Compound & Method & Remark & Result \\
\hline
gas-phase reaction [SnI4]2 → 2 SnI4 & PBE0-D3(BJ) & the dimer is a loose pair & ΔH$_{diss}$(298 K) 24.0 kJ mol⁻¹; reaction entropy change at 298 K, 1 bar 152 J/(mol K) \\
gas-phase reaction Al2H2(CH3)4 → 2 AlH(CH3)2 & ωB97M-V//PBE0-D3(BJ) & not checked against measurements & dissociation enthalpy ΔH$_{diss}$ at 298 K 139.2 kJ mol⁻¹ \\
gas-phase reaction [GaCl2(SMe)]2 → 2 GaCl2(SMe) & CCSD(T)//PBE0-D3(BJ) & not checked against measurements & ΔH$_{diss}$(298 K) 158.4 kJ mol⁻¹ \\
gas-phase reaction [Al(SiMe3)3]2 → 2 Al(SiMe3)3 & r²SCAN-D4//PBE0-D3(BJ) & not checked against measurements & ΔH$_{diss}$(298 K) 139.9 kJ mol⁻¹ \\
gas-phase reaction [Be(OEt)2]2 → 2 Be(OEt)2 & ωB97M(2)//PBE0-D3(BJ) & not checked against measurements & ΔH$_{diss}$(298 K) 237.7 kJ mol⁻¹ \\
gas-phase reaction [ZnEtCl]2 → 2 ZnEtCl & ωB97M-V//PBE0-D3(BJ) & not checked against measurements & ΔH$_{diss}$(298 K) 69.0 kJ mol⁻¹; Δ$_{r}$G (298 K, 1 bar) 22 kJ mol⁻¹; Δ$_{r}$G (500 K, 1 bar) -14 kJ mol⁻¹; Δ$_{r}$G (700 K, 1 bar) -49 kJ mol⁻¹ \\
gas-phase reaction Mo2O4F4 → 2 MoO2F2 & ωB97M(2)//PBE0-D3(BJ) & not checked against measurements & dissociation enthalpy ΔH$_{diss}$ at 298 K 24.6 kJ mol⁻¹ \\
gas-phase reaction [BaH2]2 → 2 BaH2 & PBE0-D3(BJ) & not checked against measurements & ΔH$_{diss}$(298 K) 235.5 kJ mol⁻¹; reaction entropy change at 298 K, 1 bar 182 J/(mol K) \\
gas-phase reaction [WI5]2 → 2 WI5 & r²SCAN-D4//PBE0-D3(BJ) & not checked against measurements; a ground state's spin is unsure & ΔH$_{diss}$(298 K) 46.5 kJ mol⁻¹ \\
gas-phase reaction [AlCl2(NEtMe)]2 → 2 AlCl2(NEtMe) & PBE0-D3(BJ) & not checked against measurements & ΔH$_{diss}$(298 K) 281.2 kJ mol⁻¹; reaction entropy change at 298 K, 1 bar 240 J/(mol K) \\